Simulation summary

ScTiZr₆Cu₄ [#107] (-1.2% (001) biaxial strain) was studied in SevenNet-l3i5 (machine-learned potential) (remark: without LO-TO splitting), where its highest optical phonon frequency at Γ equals 209 1/cm.
Within PBEsol+D3(BJ), strontium disulfide [#71] (remark: doubtful: it includes the strain energy of another functional's geometry) is found to have a ΔHf of -1.5 eV per atom.
ordered In₀.₆Al₀.₄P₀.₈Sb₀.₂ [#44] (-1.6% uniaxial deformation along [100]) was studied in SevenNet-0 (machine-learned potential), where its average volume per atom equals 26 Å³ per atom.
Within HSE06, Ba₂Al₃Si [#187] is found to have a N(E) within ~0.2 eV of EF of 0.481 states/eV per atom.
MgNb₂O₅ [#63] was studied in HSE06, where its average volume per atom equals 14 Å³ per atom.
Within WC, half-Heusler ScPtSb [F-43m] is found to have an average volume per atom of 21 Å³ per atom.
Within PBEsol+D3(BJ), MgAlGaSnAs₄ [#82] is found to have a computed Eg^dir of 0.864 eV.
ordered SnS₀.₅Se₁.₅ [#5] was studied in LDA (remark: doubtful: it relaxed to a cell whose proportions differ from the given one's by over 8%), where its effective mass of electrons equals 0.16 m_e.
Within HISS, Re₆AlGe [#200] is found to have an average volume per atom of 14 Å³ per atom.
ZrHgSe₂ [#166] was studied in r2SCAN (remark: without LO-TO splitting), where its highest optical phonon frequency at Γ equals 256 1/cm.
GaAsS₄ [#82] was studied in PBEsol, where its lowest zone-centre optic mode frequency (negative when imaginary) equals 79.32 1/cm, its mean high-frequency relative permittivity equals 6.440, its directionally averaged long-wavelength refractive index equals 2.538 and its birefringence Δn (ne − no) equals 0.088.
Mg3HgS2SeTe [Cm] was studied in PBEsol+D3(BJ), where its effective mass of electrons equals 0.16 m_e.
Ba6S5Te [C2/m] (+6.75% shear strain between [001] and [010]) was studied in RS-DDH+SOC, where its computed Eg^dir equals 3.252 eV.
Within PBEsol, Cu₂HgSnSe₂Te₂ [#42] is found to have a bulk modulus B0 of 56 GPa.
LuScZnIn [I4/mmm] (+3% biaxial strain in the (110) plane, other dimensions held) was studied in PET-MAD-S 1.6 (machine-learned potential), where its energy difference ΔE with respect to the unstrained lattice equals 16.44 meV per atom and its half-trace of the in-plane stress tensor (compression negative) equals 3.851 GPa.
Ba₂HfS₄ [#139] (-2.25% biaxial strain in (001), no Poisson relaxation) was studied in HISS+SOC, where its computed electronic band gap equals 2.0 eV.
Within r2SCAN, W₂ZnO₄ [#227] (remark: without LO-TO splitting) is found to have a highest optical phonon frequency at Γ of 757 1/cm.
LiLaAg₂P₂ [#164] was studied in MACE-MPA-0 (machine-learned potential), where its GH equals 32.44 GPa, its aggregate Young's modulus Y (VRH) equals 85.29 GPa, its elastic stiffness c11 equals 141.6 GPa, its elastic stiffness c12 equals 57.95 GPa, its elastic stiffness c13 equals 45.41 GPa and its elastic stiffness c33 equals 114.9 GPa.
Cs2KRbCa4Sb4 [I4mm] (-1.5% uniaxial strain along [100]) was studied in LDA, where its energy difference ΔE with respect to the unstrained lattice equals 0.940 meV per atom and its uniaxial stress (tension positive) equals -0.519 GPa.
ordered KTa₀.₇₅Nb₀.₂₅O₃ [#229] was studied in r2SCAN, where its average volume per atom equals 13 Å³ per atom.
Within HSE06, IrAsTe [#198] is found to have a computed electronic band gap of 1.5 eV.
Ta₂W₄Mo [#166] (+1.6% uniaxial deformation along [0001]) was studied in r2SCAN+SOC, where its computed electronic band gap equals 0.0 eV.
Within r2SCAN, TiTaW₂Si₂ [#42] is found to have a ΔHf of -0.4 eV per atom.
Within PBEsol, BaZrAs2O8 [C2/m] is found to have a lowest zone-centre optic mode frequency (negative when imaginary) of -26.31 1/cm.
Rb₂Ba₂BiSb [#115] was studied in PET-MAD-S 1.6 (machine-learned potential) (remark: without LO-TO splitting), where its highest optical phonon frequency at Γ equals 118 1/cm.
Within HSE06, SnSiGe₅C [#8] is found to have a ΔHf of 0.3 eV per atom.
Within optB88-vdW, CaSnS₂ [#123] (+3% biaxial strain in (001), no Poisson relaxation) is found to have an energy difference ΔE with respect to the unstrained lattice of 18.64 meV per atom and a half-trace of the in-plane stress tensor (compression negative) of 3.805 GPa.
Sr2AlNbO6 [Fm-3m] (+1.6% uniaxial strain along [110], other dimensions held) was studied in PBEsol, where its static k value equals 31. Experimentally, unstrained Sr2AlNbO6 (Fm-3m) has a static permittivity of 19 (ceramic, at 8.3 GHz, sintered in oxygen).
Within HISS, Hg₄MnSe₂Te₃ [#44] (remark: not the ground state) is found to have a magnetization M of 0.5 μB/atom.
Cd2Hg2S3Te [Pm] was studied in PET-MAD-S 1.6 (machine-learned potential), where its average volume per atom equals 28 Å³ per atom.
Within BLYP, CdPb3Sn2S6 [Pm] is found to have a computed electronic band gap of 0.8 eV.
Within PBEsol, ordered Mg₀.₇₅Cd₀.₂₅O [#187] (lattice fixed to that of Mg₃ZnO₄) is found to have a computed electronic band gap of 1.7 eV.